First-principles data

crystal & case & theory & remark & result \\
\hline
B occupying one C site near the interface between (11-20)-oriented 4H-SiC and its SiO2 overlayer & site 2.2 Å into 4H-SiC from slab interface 1 & r2SCAN meta-GGA & one site in one model; one charge is only metastable; includes a wider rearrangement of the stack; the same calculation in HSE06 missed its lab check & (+3/+2) charge transition level above the VBM of 4H-SiC -0.54 eV; (+2/+1) charge transition level above the VBM of 4H-SiC -0.31 eV \\
interstitial carbon near the 4H-SiC(0001)/Al2O3 interface & depth 0.6 Å in the amorphous Al2O3 from interface 2 with the C-face (000-1) 4H-SiC, bonds to 1 C and 1 O when charged +2, to 1 Al, 1 C and 1 O when charged -4 & r2SCAN meta-GGA & one site in one model; one charge is only metastable; includes a wider rearrangement of the stack; the same calculation in HSE06 missed its lab check & (+2/0) charge transition level above the VBM of 4H-SiC -0.76 eV; (+1/0) charge transition level above the VBM of 4H-SiC -1.86 eV \\